Computed values

r²SCAN+U predicts that CaMnO2 (Fd-3m) has a formation energy of -2.61 eV/atom.
r²SCAN+rVV10 predicts that VReO6 (P1) has a bulk modulus of 51 GPa.
PBE predicts that Sm3Ni5Zn (P-3m1) (remark: 4f moments left out) has a magnetic moment of 0.00 μB/atom.
PBE gives rhombohedral barium metatitanate a formation energy of -3.10 eV/atom. As measured, BaTiO3 (P4mm) has a formation enthalpy of -1659.8 kJ/mol (298 K).
PBE predicts that Ni2AlSi (I4/mmm) has a density of 6.21 g/cm³, an energy above competing phases of 50 meV/atom, a cohesive energy of 4.90 eV/atom and a states at Fermi level of 0.30 per eV per atom.
r²SCAN+rVV10 gives Ba2Ca (P-3m1) (remark: the magnetic order is undecided) a largest atomic moment of 0.26 μB, a magnetisation of 0.08 T, a size of the spin polarisation at Fermi level of 1 % and a lead of parallel spins over the best other order of 23 meV per magnetic atom.
PBE predicts that Ta4WC5 (I4/m) has a formation energy of -0.42 eV/atom.
PBEsol gives CoRhGe (Cmcm) a calculated band gap of 0.00 eV.
PBE predicts that KSnF4 (P4/mmm) has a magnetic moment of 0.00 μB/atom.
HSE06 gives Mg2TaN3 (C2/m) a volume of 10.3 Å³/atom.
r2SCAN predicts that NaCo3CrS5 (R-3m) has a largest atomic moment of 2.75 μB, a magnetisation of 0.00 T and a lead of parallel spins over the best other order of -117 meV per magnetic atom.
PBEsol+DMFT at 600 K with U = 8 eV and a fixed double counting predicts that Rb2Ni5Se5 (I4/m) (u: 8.0, double counting: fixed, kelvin: 600) has a magnetic ions' share of the states at the poorer edge of the gap by DMFT, taken as 0 if there is no gap or a wide band sets it of 0.0 %.
r²SCAN+U gives K2CrF4 (I4/mmm) a magnetic moment of 0.00 μB/atom.
r²SCAN+rVV10 predicts that (SBr3)(BBr4) (Pc) has a volume of 30.6 Å³/atom.
r²SCAN+rVV10 gives dipotassium hexaiodoplatinate (R-3) a density of 5.09 g/cm³, an energy above competing phases of 5 meV/atom and a cohesive energy of 2.72 eV/atom. When K2PtI6 (Fm-3m) is measured, the density is 4.963 g/cm³ (298 K).
r²SCAN+D4 predicts that (C2H4O2)2(Cl2) (P-1) has a formation energy of -0.63 eV/atom.
r2SCAN predicts that Co3Ni (P4/mmm) has a magnetic moment of 1.58 μB/atom.
HSE06+D3 predicts that NbS2I2 (C2/m) has a calculated least direct gap of 2.26 eV, a density of 5.08 g/cm³ and an energy above competing phases of -29 meV/atom.
PBE predicts that Cr2O2(BO3) (C2/c) has a calculated band gap of 0.00 eV.
PBE predicts that Ta4Fe5Si3 (Amm2) (no spin) has a formation energy of -0.46 eV/atom.
r2SCAN gives V2MoFe2Be18 (Fd-3m) a shear modulus of 104 GPa and a Young's modulus of 250 GPa.
r2SCAN gives KNa2BP2 (I4/mmm) a volume of 25.7 Å³/atom.
r²SCAN+D4 predicts that cadmium dihydroxide (Pmn21) has a density of 5.01 g/cm³ and an energy above competing phases of 23 meV/atom. When Cd(OH)2 (hexagonal, P-3m1) is measured, the density is 4.79 g/cm³.
PBE gives ZrCoH3 (Cmcm) (no spin) a bulk modulus of 156 GPa.